Compound  Symmetry  System  Method  Result
HgZn3S3Se  P3m1  In substituting for Zn (site 6 of 6), 1 in 18  HSE06 hybrid DFT  theoretical gap between the highest occupied and lowest unoccupied levels 0.000 eV
Sn4TiS9Se  Cm  -  r2SCAN+D3(BJ)  volume 22.7 Å^3/atom